Relaxed structures from a DFT study of these cases:
- interstitial O in PtAl (P213)
- off-center O on Al's site in PtAl (P213)
- off-center O on Pt's site in PtAl (P213)
- O at a vacancy of Pt near Pt on Al's site in PtAl (P213)

They can include metastable forms and reference structures, such as a clean host or a free molecule. Learned potentials proposed many of the starting structures, and made any amorphous part.

A periodic cell (Al108OPt108), relaxed in r2SCAN:
217
Lattice="14.6395 0 0 0 14.6395 0 0 0 14.6395" pbc="T T T"
Pt 0.832 0.748 0.652
Al 1.69 3.198 0.744
Pt 10.501 5.649 0.747
Pt 0.777 5.654 0.737
Al 11.434 8.079 0.75
Pt 0.778 10.489 0.732
Pt 5.64 10.505 0.746
Pt 10.512 10.513 0.747
Al 1.698 12.942 0.742
Al 6.561 12.956 0.749
Pt 5.649 0.754 0.753
Pt 10.548 0.75 0.794
Al 6.559 3.197 0.764
Al 11.452 3.197 0.777
Pt 5.634 5.632 0.758
Al 1.691 8.078 0.756
Al 6.558 8.074 0.759
Al 11.442 12.943 0.75
Al 13.016 0.693 1.587
Pt 13.892 3.268 1.618
Pt 13.891 12.851 1.608
Al 3.224 0.744 1.662
Al 8.087 0.755 1.688
Pt 4.121 3.193 1.683
Pt 9 3.195 1.687
Al 3.192 5.626 1.679
Al 8.075 5.641 1.684
Al 12.955 5.662 1.671
Pt 4.125 8.063 1.682
Pt 8.998 8.078 1.681
Pt 13.886 8.073 1.675
Al 3.211 10.507 1.676
Al 8.073 10.51 1.674
Al 12.955 10.485 1.656
Pt 4.15 12.932 1.662
Pt 8.986 12.937 1.663
Al 0.853 1.623 3.133
Pt 11.402 4.194 3.144
O 13.909 0.73 3.17
Al 5.643 1.675 3.197
Al 10.491 1.67 3.22
Pt 1.646 4.091 3.19
Pt 6.555 4.122 3.196
Al 0.752 6.552 3.194
Al 5.63 6.552 3.2
Al 10.501 6.58 3.202
Pt 1.687 8.991 3.193
Pt 6.561 8.995 3.195
Pt 11.441 8.997 3.193
Al 0.778 11.416 3.184
Al 5.646 11.425 3.198
Al 10.506 11.407 3.193
Pt 1.788 13.808 3.188
Pt 11.372 13.818 3.187
Pt 6.567 13.875 3.193
Pt 3.208 1.667 4.127
Pt 8.069 1.692 4.133
Al 4.104 4.109 4.116
Al 8.979 4.136 4.127
Al 13.86 4.148 4.11
Pt 3.179 6.546 4.118
Pt 8.06 6.573 4.126
Pt 12.947 6.571 4.132
Al 4.122 8.979 4.119
Al 8.995 8.999 4.124
Al 13.883 8.997 4.114
Pt 3.221 11.411 4.129
Pt 8.075 11.436 4.12
Pt 12.953 11.431 4.106
Al 13.946 13.787 4.063
Al 4.154 13.856 4.124
Al 8.978 13.871 4.125
Pt 12.667 1.973 4.413
Pt 5.643 0.753 5.639
Al 1.663 3.188 5.637
Al 6.537 3.206 5.638
Pt 0.753 5.64 5.635
Pt 5.62 5.638 5.633
Pt 10.483 5.688 5.647
Al 1.676 8.08 5.637
Al 6.551 8.081 5.644
Al 11.441 8.102 5.646
Pt 0.757 10.518 5.633
Pt 5.636 10.508 5.641
Pt 10.518 10.524 5.637
Al 1.696 12.95 5.638
Al 6.56 12.95 5.645
Al 11.442 12.976 5.628
Pt 0.822 0.747 5.708
Pt 10.446 0.704 5.677
Al 11.318 3.321 5.761
Al 12.964 10.536 6.549
Pt 13.889 12.993 6.531
Al 3.232 0.753 6.574
Al 8.059 0.762 6.578
Al 12.969 0.78 6.588
Pt 4.116 3.197 6.561
Pt 8.952 3.207 6.596
Pt 13.935 3.237 6.634
Al 3.191 5.637 6.557
Al 8.055 5.659 6.569
Al 12.953 5.661 6.576
Pt 4.116 8.07 6.563
Pt 8.996 8.083 6.57
Pt 13.883 8.084 6.562
Al 3.201 10.511 6.562
Al 8.079 10.521 6.56
Pt 4.127 12.947 6.568
Pt 8.99 12.947 6.578
Al 0.769 1.685 8.101
Al 5.64 1.684 8.084
Al 10.504 1.687 8.101
Pt 1.693 4.138 8.089
Pt 6.556 4.13 8.084
Pt 11.433 4.156 8.128
Al 0.756 6.564 8.081
Al 5.633 6.562 8.082
Al 10.511 6.585 8.099
Pt 1.682 9.005 8.072
Pt 6.565 9.002 8.076
Pt 11.446 9.02 8.078
Al 0.761 11.447 8.066
Al 5.644 11.435 8.081
Al 10.522 11.448 8.077
Pt 1.703 13.863 8.094
Pt 6.562 13.88 8.082
Pt 11.445 13.886 8.08
Pt 3.203 1.68 9.005
Pt 8.067 1.686 9.02
Pt 12.948 1.693 9.011
Al 4.119 4.12 9.001
Al 8.981 4.129 9.025
Al 13.877 4.138 9.02
Pt 3.194 6.566 9.003
Pt 8.066 6.573 9.013
Pt 12.953 6.58 9.013
Al 4.121 8.995 8.996
Al 8.998 9.007 9.002
Al 13.879 9.009 8.992
Pt 3.201 11.44 9.002
Pt 8.077 11.446 9.006
Pt 12.962 11.461 8.986
Al 4.129 13.874 9.007
Al 8.999 13.884 9.004
Al 13.885 13.887 8.992
Pt 0.765 0.753 10.512
Pt 5.644 0.756 10.518
Pt 10.517 0.756 10.524
Al 1.69 3.205 10.519
Al 6.559 3.204 10.529
Al 11.434 3.199 10.542
Pt 0.759 5.642 10.517
Pt 5.637 5.636 10.514
Pt 10.51 5.644 10.523
Al 1.68 8.082 10.514
Al 6.557 8.083 10.523
Al 11.436 8.089 10.521
Pt 0.758 10.514 10.503
Pt 5.637 10.514 10.511
Pt 10.516 10.524 10.51
Al 1.684 12.949 10.518
Al 6.565 12.959 10.522
Al 11.442 12.964 10.52
Al 3.215 0.758 11.433
Al 8.087 0.76 11.449
Al 12.965 0.757 11.437
Pt 4.132 3.201 11.444
Pt 13.887 3.199 11.436
Al 3.204 5.641 11.435
Al 8.078 5.642 11.447
Al 12.955 5.644 11.439
Pt 4.125 8.071 11.442
Pt 9.004 8.074 11.442
Pt 13.884 8.078 11.435
Al 3.205 10.514 11.431
Al 8.083 10.518 11.435
Al 12.961 10.517 11.419
Pt 4.134 12.946 11.44
Pt 9.008 12.957 11.445
Pt 13.886 12.953 11.43
Pt 9.001 3.193 11.46
Al 0.784 1.684 12.925
Pt 1.693 9 12.945
Pt 11.438 9.004 12.948
Al 0.764 11.429 12.947
Pt 1.708 13.862 12.929
Al 5.66 1.679 12.957
Al 10.53 1.676 12.976
Pt 1.693 4.128 12.953
Pt 6.57 4.123 12.964
Pt 11.443 4.121 12.964
Al 0.766 6.567 12.95
Al 5.644 6.556 12.958
Al 10.519 6.561 12.961
Pt 6.568 9.002 12.954
Al 5.648 11.434 12.954
Al 10.518 11.438 12.951
Pt 6.576 13.881 12.954
Pt 11.446 13.882 12.958
Al 13.886 4.134 13.847
Pt 3.229 1.689 13.859
Pt 8.093 1.678 13.901
Pt 12.973 1.687 13.871
Al 4.128 4.122 13.878
Al 9.003 4.118 13.888
Pt 3.2 6.562 13.878
Pt 8.073 6.563 13.886
Pt 12.959 6.565 13.876
Al 4.125 8.991 13.874
Al 8.998 8.995 13.875
Al 13.882 8.994 13.865
Pt 3.208 11.432 13.872
Pt 8.078 11.439 13.879
Pt 12.951 11.419 13.851
Al 4.132 13.876 13.869
Al 9.013 13.879 13.887
Al 13.895 13.861 13.856

A periodic cell (Al107OPt108), relaxed in r2SCAN:
216
Lattice="14.6395 0 0 0 14.6395 0 0 0 14.6395" pbc="T T T"
Al 11.446 3.207 0.747
Pt 5.616 5.644 0.744
Pt 10.532 5.645 0.744
Pt 0.759 0.759 0.752
Pt 5.636 0.785 0.786
Pt 10.524 0.753 0.752
Al 1.669 3.213 0.774
Al 6.559 3.214 0.752
Pt 0.755 5.641 0.756
Al 1.686 8.078 0.763
Al 6.561 8.082 0.759
Al 11.452 8.09 0.757
Pt 0.761 10.52 0.756
Pt 5.638 10.516 0.758
Pt 10.519 10.517 0.755
Al 1.68 12.961 0.757
Al 6.557 12.962 0.765
Al 11.439 12.961 0.762
Pt 4.076 3.237 1.615
Al 8.125 5.695 1.637
Al 3.199 0.775 1.673
Al 8.088 0.772 1.697
Al 12.962 0.756 1.68
Pt 9.043 3.172 1.658
Pt 13.871 3.192 1.674
Al 3.21 5.629 1.741
Al 12.97 5.646 1.678
Pt 4.125 8.075 1.686
Pt 9.019 8.093 1.682
Pt 13.893 8.079 1.685
Al 3.205 10.521 1.681
Al 8.08 10.525 1.68
Al 12.967 10.521 1.677
Pt 4.121 12.961 1.684
Pt 9.003 12.961 1.686
Pt 13.883 12.958 1.681
Pt 6.766 4.277 3.08
Al 5.661 1.607 3.21
Al 0.755 1.688 3.199
Al 10.532 1.682 3.203
Pt 1.677 4.12 3.212
Pt 11.448 4.128 3.192
Al 5.616 6.538 3.233
Al 0.784 6.551 3.203
Al 10.534 6.569 3.2
Pt 1.681 9.01 3.192
Pt 6.564 8.996 3.189
Pt 11.454 9.012 3.195
Al 0.76 11.44 3.202
Al 5.636 11.426 3.202
Al 10.523 11.441 3.2
Pt 1.681 13.882 3.19
Pt 6.57 13.857 3.204
Pt 11.443 13.884 3.201
Pt 3.13 1.657 4.125
Pt 8.086 1.68 4.149
Pt 12.965 1.682 4.126
O 5.149 3.1 4.062
Al 9.027 4.113 4.127
Al 13.892 4.118 4.115
Pt 12.963 6.562 4.12
Al 4.12 8.987 4.121
Al 9.01 9.009 4.118
Al 13.884 8.997 4.12
Pt 3.195 11.436 4.125
Pt 8.081 11.433 4.125
Pt 12.959 11.445 4.123
Al 4.113 13.873 4.122
Al 9 13.868 4.129
Al 13.883 13.879 4.122
Pt 3.211 6.586 4.156
Pt 8.101 6.613 4.154
Al 6.373 3.206 5.506
Pt 10.518 0.752 5.641
Al 1.727 3.235 5.626
Al 11.439 3.199 5.641
Pt 0.759 5.64 5.63
Pt 10.519 5.636 5.637
Al 1.685 8.075 5.638
Al 6.555 8.079 5.64
Al 11.443 8.078 5.639
Pt 0.754 10.513 5.638
Pt 5.636 10.505 5.64
Pt 10.521 10.515 5.638
Al 1.671 12.952 5.643
Al 11.441 12.958 5.643
Pt 5.647 0.652 5.685
Pt 0.75 0.757 5.651
Pt 5.613 5.658 5.653
Al 6.566 12.916 5.659
Pt 8.98 3.179 6.54
Al 3.214 5.612 6.52
Al 8.064 5.624 6.537
Al 3.203 0.765 6.567
Al 8.078 0.76 6.569
Al 12.962 0.766 6.561
Pt 13.896 3.199 6.558
Al 12.964 5.638 6.556
Pt 4.117 8.084 6.578
Pt 9.008 8.078 6.57
Pt 13.885 8.075 6.563
Al 3.196 10.518 6.561
Al 8.084 10.513 6.567
Al 12.96 10.517 6.559
Pt 4.11 12.94 6.578
Pt 9.005 12.954 6.572
Pt 13.879 12.952 6.568
Pt 4.101 3.195 6.7
Pt 6.561 4.114 8.04
Al 0.758 1.687 8.086
Al 5.649 1.664 8.078
Al 10.513 1.686 8.074
Pt 1.667 4.134 8.089
Pt 11.439 4.123 8.068
Al 5.632 6.545 8.079
Al 0.759 6.562 8.077
Al 10.518 6.558 8.075
Pt 1.684 9.006 8.078
Pt 6.558 8.992 8.077
Pt 11.444 9.003 8.076
Al 0.757 11.439 8.083
Al 5.64 11.428 8.087
Al 10.521 11.437 8.082
Pt 1.681 13.886 8.075
Pt 6.575 13.857 8.102
Pt 11.443 13.886 8.073
Pt 3.184 1.656 9.03
Pt 8.074 1.686 9
Pt 12.952 1.684 9.002
Al 4.109 4.127 9.026
Al 8.987 4.117 8.978
Al 13.873 4.121 8.997
Pt 3.189 6.56 8.994
Pt 8.069 6.558 8.993
Pt 12.955 6.566 9
Al 4.117 8.996 9.005
Al 8.997 8.993 9
Al 13.878 8.998 9
Pt 3.191 11.439 9.011
Pt 8.081 11.437 9.009
Pt 12.952 11.443 9.005
Al 4.124 13.868 9.007
Al 9.003 13.877 9.007
Al 13.876 13.879 9.001
Pt 0.749 0.753 10.524
Pt 5.639 0.754 10.521
Pt 10.512 0.759 10.513
Al 1.674 3.203 10.523
Al 6.557 3.205 10.507
Al 11.435 3.203 10.512
Pt 0.754 5.64 10.52
Pt 5.635 5.636 10.516
Pt 10.512 5.635 10.504
Al 1.68 8.078 10.52
Al 6.56 8.077 10.52
Al 11.439 8.078 10.517
Pt 0.757 10.514 10.516
Pt 5.637 10.514 10.521
Pt 10.514 10.514 10.517
Al 1.675 12.958 10.519
Al 6.56 12.954 10.537
Al 11.435 12.961 10.519
Al 3.201 0.749 11.438
Al 8.078 0.764 11.44
Al 12.954 0.761 11.436
Pt 4.12 3.195 11.445
Pt 9.002 3.197 11.436
Pt 13.879 3.198 11.442
Al 3.195 5.646 11.443
Al 8.08 5.638 11.428
Al 12.957 5.644 11.432
Pt 4.122 8.076 11.444
Pt 9.004 8.076 11.443
Pt 13.883 8.077 11.446
Al 3.202 10.518 11.443
Al 8.081 10.521 11.443
Al 12.96 10.52 11.436
Pt 9.004 12.959 11.45
Pt 13.88 12.954 11.442
Pt 4.121 12.956 11.453
Pt 11.446 4.126 12.946
Al 10.525 6.562 12.948
Pt 11.447 9.009 12.95
Al 0.751 1.682 12.96
Al 5.641 1.682 12.962
Al 10.518 1.682 12.956
Pt 1.684 4.121 12.967
Pt 6.565 4.124 12.951
Al 0.764 6.561 12.962
Al 5.637 6.563 12.959
Pt 1.686 9.003 12.956
Pt 6.565 9.006 12.954
Al 0.758 11.434 12.96
Al 5.641 11.44 12.965
Al 10.519 11.441 12.961
Pt 1.674 13.875 12.953
Pt 6.562 13.893 12.971
Pt 11.442 13.884 12.955
Pt 3.186 1.667 13.856
Pt 8.077 1.685 13.884
Pt 12.952 1.68 13.879
Al 4.111 4.127 13.876
Al 9.006 4.124 13.867
Al 13.878 4.123 13.878
Pt 3.194 6.567 13.892
Pt 8.076 6.573 13.867
Pt 12.954 6.57 13.877
Al 4.121 8.996 13.881
Al 9.002 9.007 13.873
Al 13.884 9 13.88
Pt 3.198 11.443 13.884
Pt 8.075 11.45 13.885
Pt 12.954 11.443 13.882
Al 4.12 13.884 13.889
Al 9 13.883 13.884
Al 13.877 13.878 13.878

A periodic cell (Al107OPt108), relaxed in r2SCAN:
216
Lattice="14.6395 0 0 0 14.6395 0 0 0 14.6395" pbc="T T T"
Pt 0.747 0.76 0.748
Al 1.645 3.225 0.739
Al 11.433 3.205 0.749
Pt 0.743 5.649 0.747
Pt 5.643 0.782 0.791
Pt 10.521 0.753 0.755
Al 6.566 3.216 0.756
Pt 5.628 5.63 0.765
Pt 10.516 5.644 0.752
Al 1.682 8.081 0.76
Al 6.558 8.079 0.765
Al 11.445 8.088 0.759
Pt 0.76 10.52 0.753
Pt 5.638 10.512 0.757
Pt 10.516 10.517 0.757
Al 1.677 12.958 0.757
Al 6.558 12.955 0.761
Al 11.439 12.959 0.762
Pt 4.033 3.214 1.583
Al 3.188 0.743 1.652
Al 8.094 0.762 1.692
Al 12.957 0.756 1.68
Pt 9.021 3.183 1.672
Pt 13.863 3.193 1.668
Al 3.199 5.627 1.728
Al 12.96 5.648 1.675
Al 8.098 5.67 1.666
Pt 4.122 8.071 1.683
Pt 9.01 8.082 1.685
Pt 13.887 8.082 1.684
Al 3.203 10.516 1.678
Al 8.08 10.519 1.682
Al 12.964 10.523 1.677
Pt 4.123 12.95 1.683
Pt 9.004 12.956 1.687
Pt 13.884 12.959 1.683
Al 5.729 1.581 3.2
Al 0.749 1.692 3.195
Al 10.531 1.681 3.203
Pt 1.642 4.129 3.192
Pt 11.445 4.127 3.193
Pt 6.729 4.244 3.178
Al 5.608 6.535 3.235
Al 0.776 6.561 3.199
Al 10.531 6.571 3.204
Pt 1.679 9.013 3.191
Pt 6.562 8.991 3.194
Pt 11.452 9.011 3.196
Al 0.762 11.443 3.201
Al 5.635 11.416 3.204
Al 10.523 11.439 3.202
Pt 6.577 13.838 3.207
Pt 1.689 13.895 3.189
Pt 11.444 13.882 3.201
O 4.854 3.06 3.645
Pt 3.135 1.682 4.146
Pt 8.086 1.694 4.149
Pt 12.963 1.681 4.126
Al 9.035 4.121 4.135
Al 13.882 4.12 4.115
Pt 3.2 6.579 4.145
Pt 12.96 6.564 4.12
Al 4.118 8.982 4.12
Al 9.009 9.007 4.12
Al 13.882 9 4.12
Pt 3.196 11.436 4.125
Pt 8.082 11.431 4.129
Pt 12.961 11.447 4.124
Al 4.118 13.873 4.122
Al 9.006 13.87 4.131
Al 13.886 13.881 4.12
Pt 8.1 6.609 4.152
Pt 0.765 0.761 5.636
Pt 10.519 0.755 5.641
Al 6.503 3.223 5.608
Al 11.448 3.201 5.645
Al 1.728 3.25 5.618
Pt 0.76 5.642 5.627
Pt 5.614 5.614 5.624
Pt 10.521 5.639 5.641
Al 1.688 8.074 5.635
Al 6.55 8.067 5.641
Al 11.445 8.081 5.642
Pt 0.758 10.512 5.637
Pt 5.637 10.503 5.64
Pt 10.521 10.515 5.64
Al 1.678 12.951 5.641
Al 11.444 12.959 5.644
Pt 5.648 0.714 5.657
Al 6.563 12.93 5.657
Al 3.228 5.599 6.507
Al 3.209 0.768 6.57
Al 8.088 0.758 6.573
Al 12.971 0.766 6.56
Pt 4.144 3.184 6.641
Pt 9.001 3.189 6.563
Pt 13.903 3.198 6.554
Al 8.068 5.636 6.55
Al 12.968 5.64 6.557
Pt 4.126 8.067 6.569
Pt 9.009 8.079 6.573
Pt 13.887 8.077 6.562
Al 3.204 10.516 6.559
Al 8.082 10.513 6.566
Al 12.964 10.52 6.559
Pt 4.121 12.954 6.569
Pt 9.005 12.953 6.572
Pt 13.886 12.956 6.564
Al 0.764 1.686 8.077
Al 5.647 1.67 8.088
Al 10.523 1.683 8.082
Pt 1.683 4.13 8.073
Pt 6.573 4.123 8.073
Pt 11.445 4.125 8.072
Al 5.635 6.542 8.069
Al 0.765 6.561 8.071
Al 10.521 6.56 8.08
Pt 1.689 9.005 8.073
Pt 6.56 8.992 8.076
Pt 11.446 9.005 8.077
Al 0.762 11.439 8.08
Al 5.641 11.431 8.083
Al 10.523 11.438 8.083
Pt 1.686 13.886 8.071
Pt 6.572 13.869 8.091
Pt 11.447 13.886 8.074
Pt 3.19 1.664 9.022
Pt 8.076 1.684 9.006
Pt 12.958 1.684 9.001
Al 4.116 4.117 9.007
Al 8.998 4.12 8.995
Al 13.881 4.121 8.991
Pt 3.192 6.555 8.988
Pt 8.072 6.563 9
Pt 12.958 6.567 9
Al 4.119 8.993 8.999
Al 8.998 8.996 9.002
Al 13.882 8.999 8.997
Pt 3.196 11.442 9.005
Pt 8.079 11.44 9.008
Pt 12.956 11.443 9.004
Al 4.124 13.871 9.006
Al 9.004 13.877 9.007
Al 13.88 13.879 8.999
Pt 0.752 0.753 10.518
Pt 5.638 0.753 10.523
Pt 10.514 0.758 10.516
Al 1.674 3.203 10.512
Al 6.555 3.201 10.521
Al 11.437 3.203 10.514
Pt 0.751 5.643 10.511
Pt 5.633 5.635 10.515
Pt 10.511 5.638 10.512
Al 1.681 8.079 10.514
Al 6.557 8.076 10.52
Al 11.439 8.08 10.518
Pt 0.758 10.517 10.515
Pt 5.637 10.513 10.517
Pt 10.514 10.516 10.517
Al 1.679 12.961 10.519
Al 6.559 12.955 10.533
Al 11.436 12.961 10.519
Al 3.199 0.756 11.443
Al 8.078 0.76 11.441
Al 12.956 0.762 11.436
Pt 4.117 3.196 11.448
Pt 9.001 3.196 11.441
Pt 13.877 3.199 11.435
Al 3.194 5.646 11.433
Al 8.075 5.639 11.435
Al 12.956 5.644 11.432
Pt 4.121 8.074 11.441
Pt 9.002 8.075 11.445
Pt 13.882 8.08 11.442
Al 3.203 10.518 11.439
Al 8.079 10.519 11.442
Al 12.96 10.522 11.437
Pt 9.002 12.956 11.449
Pt 13.88 12.957 11.442
Pt 4.122 12.956 11.45
Pt 1.666 4.131 12.941
Pt 11.439 4.127 12.949
Al 0.751 1.683 12.953
Al 5.639 1.682 12.965
Al 10.517 1.68 12.958
Pt 6.558 4.123 12.958
Al 0.758 6.566 12.955
Al 5.632 6.556 12.961
Al 10.518 6.561 12.955
Pt 1.685 9.004 12.952
Pt 6.563 9.001 12.956
Pt 11.444 9.007 12.951
Al 0.761 11.438 12.958
Al 5.641 11.436 12.961
Al 10.519 11.439 12.962
Pt 1.68 13.88 12.958
Pt 6.561 13.891 12.972
Pt 11.441 13.883 12.955
Pt 3.187 1.677 13.874
Pt 8.077 1.681 13.885
Pt 12.949 1.681 13.878
Al 4.093 4.136 13.874
Al 8.998 4.122 13.875
Al 13.869 4.126 13.871
Pt 3.19 6.567 13.889
Pt 8.068 6.568 13.877
Pt 12.949 6.572 13.876
Al 4.12 8.996 13.878
Al 8.999 9.002 13.877
Al 13.881 9.002 13.878
Pt 3.198 11.441 13.882
Pt 8.075 11.444 13.884
Pt 12.956 11.445 13.882
Al 4.124 13.879 13.885
Al 9 13.878 13.883
Al 13.876 13.878 13.876

A periodic cell (Al108OPt107), relaxed in r2SCAN:
216
Lattice="14.6395 0 0 0 14.6395 0 0 0 14.6395" pbc="T T T"
Pt 5.618 0.771 0.748
Pt 10.495 0.751 0.746
Al 11.414 3.201 0.749
Al 1.616 12.963 0.743
Al 1.659 3.139 0.822
Al 6.561 3.208 0.755
Pt 0.748 5.618 0.771
Pt 5.639 5.646 0.754
Pt 10.508 5.642 0.756
Al 1.673 8.065 0.764
Al 6.553 8.093 0.76
Al 11.435 8.087 0.756
Pt 0.746 10.495 0.751
Pt 5.613 10.536 0.762
Pt 10.514 10.521 0.75
Al 6.53 12.974 0.761
Al 11.44 12.966 0.758
O 1.418 1.418 1.418
Al 12.963 0.743 1.616
Al 3.139 0.822 1.659
Al 8.065 0.764 1.673
Pt 4.143 3.21 1.683
Pt 8.996 3.201 1.682
Pt 13.787 3.268 1.699
Al 3.197 5.636 1.682
Al 8.075 5.649 1.678
Al 12.934 5.681 1.684
Pt 4.118 8.076 1.683
Pt 8.998 8.084 1.68
Pt 13.878 8.079 1.688
Al 3.186 10.526 1.685
Al 8.07 10.529 1.673
Al 12.956 10.522 1.677
Pt 4.046 12.998 1.669
Pt 8.994 12.959 1.678
Pt 13.908 12.988 1.68
Al 0.822 1.659 3.139
Al 5.636 1.682 3.197
Al 10.526 1.685 3.186
Pt 1.683 4.143 3.21
Pt 6.566 4.133 3.198
Pt 11.413 4.146 3.219
Al 0.755 6.561 3.208
Al 5.637 6.564 3.199
Al 10.505 6.571 3.205
Pt 1.682 8.996 3.201
Pt 6.56 9.014 3.193
Pt 11.436 9.003 3.197
Al 0.749 11.414 3.201
Al 10.516 11.44 3.19
Al 5.621 11.457 3.193
Pt 6.551 13.884 3.189
Pt 11.433 13.882 3.188
Pt 1.699 13.787 3.268
Pt 12.998 1.669 4.046
Pt 3.21 1.683 4.143
Pt 8.076 1.683 4.118
Al 4.121 4.121 4.121
Al 8.984 4.122 4.125
Al 13.882 4.12 4.123
Pt 3.198 6.566 4.133
Pt 8.068 6.572 4.127
Pt 12.949 6.564 4.13
Al 4.125 8.984 4.122
Al 8.994 9.005 4.119
Al 13.872 8.998 4.126
Pt 3.219 11.413 4.146
Pt 8.072 11.448 4.117
Pt 12.945 11.444 4.111
Al 4.123 13.882 4.12
Al 8.993 13.884 4.11
Al 13.897 13.879 4.09
Pt 0.771 0.748 5.618
Pt 5.646 0.754 5.639
Pt 10.536 0.762 5.613
Al 1.682 3.197 5.636
Al 6.564 3.199 5.637
Al 11.457 3.193 5.621
Pt 0.754 5.639 5.646
Pt 5.639 5.639 5.639
Pt 10.514 5.638 5.636
Al 1.678 8.075 5.649
Al 6.56 8.084 5.643
Al 11.438 8.083 5.644
Pt 0.756 10.508 5.642
Pt 5.636 10.514 5.638
Pt 10.519 10.518 5.631
Al 6.563 12.958 5.637
Al 11.445 12.963 5.631
Al 1.684 12.934 5.681
Al 12.974 0.761 6.53
Al 3.208 0.755 6.561
Al 8.093 0.76 6.553
Pt 4.133 3.198 6.566
Pt 9.014 3.193 6.56
Pt 13.884 3.189 6.551
Al 3.199 5.637 6.564
Al 8.084 5.643 6.56
Al 12.958 5.637 6.563
Pt 4.127 8.068 6.572
Pt 9.007 8.075 6.564
Pt 13.879 8.073 6.574
Al 3.205 10.505 6.571
Al 8.085 10.523 6.558
Al 12.959 10.521 6.559
Pt 4.13 12.949 6.564
Pt 9.011 12.957 6.554
Pt 13.882 12.955 6.556
Al 0.764 1.673 8.065
Al 5.649 1.678 8.075
Al 10.529 1.673 8.07
Pt 1.683 4.118 8.076
Pt 6.572 4.127 8.068
Pt 11.448 4.117 8.072
Al 0.76 6.553 8.093
Al 5.643 6.56 8.084
Al 10.523 6.558 8.085
Pt 1.68 8.998 8.084
Pt 6.564 9.007 8.075
Pt 11.445 9.005 8.08
Al 0.756 11.435 8.087
Al 5.644 11.438 8.083
Al 10.522 11.441 8.079
Pt 1.688 13.878 8.079
Pt 6.574 13.879 8.073
Pt 11.451 13.885 8.067
Pt 3.201 1.682 8.996
Pt 8.084 1.68 8.998
Pt 12.959 1.678 8.994
Al 4.122 4.125 8.984
Al 9.005 4.119 8.994
Al 13.884 4.11 8.993
Pt 3.193 6.56 9.014
Pt 8.075 6.564 9.007
Pt 12.957 6.554 9.011
Al 4.119 8.994 9.005
Al 9 9 9
Al 13.875 8.994 9.008
Pt 3.197 11.436 9.003
Pt 8.08 11.445 9.005
Pt 12.955 11.443 9.007
Al 4.126 13.872 8.998
Al 9.008 13.875 8.994
Al 13.877 13.87 8.997
Pt 0.751 0.746 10.495
Pt 5.642 0.756 10.508
Pt 10.521 0.75 10.514
Al 1.685 3.186 10.526
Al 6.571 3.205 10.505
Al 11.44 3.19 10.516
Pt 0.762 5.613 10.536
Pt 5.638 5.636 10.514
Pt 10.518 5.631 10.519
Al 1.673 8.07 10.529
Al 6.558 8.085 10.523
Al 11.441 8.079 10.522
Pt 0.75 10.514 10.521
Pt 5.631 10.519 10.518
Pt 10.517 10.517 10.517
Al 1.677 12.956 10.522
Al 6.559 12.959 10.521
Al 11.448 12.962 10.526
Al 3.201 0.749 11.414
Al 8.087 0.756 11.435
Al 12.966 0.758 11.44
Pt 4.146 3.219 11.413
Pt 9.003 3.197 11.436
Pt 13.882 3.188 11.433
Al 8.083 5.644 11.438
Al 12.963 5.631 11.445
Pt 4.117 8.072 11.448
Pt 9.005 8.08 11.445
Al 3.19 10.516 11.44
Al 8.079 10.522 11.441
Al 12.962 10.526 11.448
Pt 4.111 12.945 11.444
Pt 9.007 12.955 11.443
Al 3.193 5.621 11.457
Pt 13.885 8.067 11.451
Pt 13.892 12.963 11.465
Al 5.681 1.684 12.934
Pt 6.564 4.13 12.949
Pt 11.444 4.111 12.945
Al 0.743 1.616 12.963
Al 10.522 1.677 12.956
Pt 1.669 4.046 12.998
Al 0.761 6.53 12.974
Al 5.637 6.563 12.958
Al 10.521 6.559 12.959
Pt 1.678 8.994 12.959
Pt 6.554 9.011 12.957
Pt 11.443 9.007 12.955
Al 0.758 11.44 12.966
Al 5.631 11.445 12.963
Al 10.526 11.448 12.962
Pt 1.68 13.908 12.988
Pt 6.556 13.882 12.955
Pt 11.465 13.892 12.963
Pt 3.268 1.699 13.787
Pt 8.079 1.688 13.878
Pt 12.988 1.68 13.908
Al 4.12 4.123 13.882
Al 8.998 4.126 13.872
Al 13.879 4.09 13.897
Pt 3.189 6.551 13.884
Pt 8.073 6.574 13.879
Pt 12.955 6.556 13.882
Al 4.11 8.993 13.884
Al 8.994 9.008 13.875
Al 13.87 8.997 13.877
Pt 3.188 11.433 13.882
Pt 8.067 11.451 13.885
Pt 12.963 11.465 13.892
Al 4.09 13.897 13.879
Al 8.997 13.877 13.87
Al 13.955 13.955 13.955
